When Hf2CoRh (P4/mmm) is calculated with r2SCAN, the imaginary part of the interband dielectric function at 0.5 eV is 43, the imaginary part of the interband dielectric function at 0.75 eV is 30, the imaginary part of the interband dielectric function at 1 eV is 27, the imaginary part of the interband dielectric function at 1.25 eV is 27, the imaginary part of the interband dielectric function at 1.5 eV is 20 and the imaginary part of the interband dielectric function at 2 eV is 14. We ran r2SCAN on TaMo3 (Imma) and found that its imaginary part of the interband dielectric function at 3 eV is 22 and its imaginary part of the interband dielectric function at 5 eV is 20. We ran r2SCAN on Sc8C3ON3 (R-3m) and found that its imaginary part of the interband dielectric function at 0.5 eV is 12, its imaginary part of the interband dielectric function at 0.75 eV is 18, its imaginary part of the interband dielectric function at 1 eV is 14, its imaginary part of the interband dielectric function at 1.25 eV is 14, its imaginary part of the interband dielectric function at 1.5 eV is 9.9 and its imaginary part of the interband dielectric function at 2 eV is 7.0. When ScHfSb (I4/mmm) is calculated with r2SCAN, the imaginary part of the interband dielectric function at 0.5 eV is 56, the imaginary part of the interband dielectric function at 0.75 eV is 39, the imaginary part of the interband dielectric function at 1 eV is 20, the imaginary part of the interband dielectric function at 1.25 eV is 16, the imaginary part of the interband dielectric function at 1.5 eV is 16 and the imaginary part of the interband dielectric function at 2 eV is 15. We ran r2SCAN on Y4Ni2Ru (C2/m) and found that its imaginary part of the interband dielectric function at 0.5 eV is 55, its imaginary part of the interband dielectric function at 0.75 eV is 43, its imaginary part of the interband dielectric function at 1 eV is 33, its imaginary part of the interband dielectric function at 1.25 eV is 24, its imaginary part of the interband dielectric function at 1.5 eV is 19 and its imaginary part of the interband dielectric function at 2 eV is 18. When Sr2MgRh4Sb3 (P-4m2) is calculated with r2SCAN, the imaginary part of the interband dielectric function at 3 eV is 8.0 and the imaginary part of the interband dielectric function at 5 eV is 5.0. When Ba2La3Se6 (C2/m) is calculated with r2SCAN+rVV10, the imaginary part of the interband dielectric function at 0.5 eV is 0.49, the imaginary part of the interband dielectric function at 0.75 eV is 0.13, the imaginary part of the interband dielectric function at 1 eV is 0.30, the imaginary part of the interband dielectric function at 1.25 eV is 0.45, the imaginary part of the interband dielectric function at 1.5 eV is 0.44 and the imaginary part of the interband dielectric function at 2 eV is 0.61. We ran r2SCAN on Mn2Pd6B (P4/mmm) and found that its imaginary part of the interband dielectric function at 3 eV is 9.5 and its imaginary part of the interband dielectric function at 5 eV is 5.8. We ran r2SCAN on NiGaGe (F-43m) and found that its imaginary part of the interband dielectric function at 3 eV is 15 and its imaginary part of the interband dielectric function at 5 eV is 10. We ran r2SCAN on Yb2Pd2Cd (P4/mbm) and found that its imaginary part of the interband dielectric function at 3 eV is 6.9 and its imaginary part of the interband dielectric function at 5 eV is 4.3. When FeNi4Rh4 (I4/mmm) is calculated with r2SCAN, the imaginary part of the interband dielectric function at 0.5 eV is 138, the imaginary part of the interband dielectric function at 0.75 eV is 80, the imaginary part of the interband dielectric function at 1 eV is 57, the imaginary part of the interband dielectric function at 1.25 eV is 49, the imaginary part of the interband dielectric function at 1.5 eV is 42 and the imaginary part of the interband dielectric function at 2 eV is 29. When Sr2NiPdP2 (P-6m2) is calculated with r2SCAN, the imaginary part of the interband dielectric function at 3 eV is 4.6 and the imaginary part of the interband dielectric function at 5 eV is 4.9.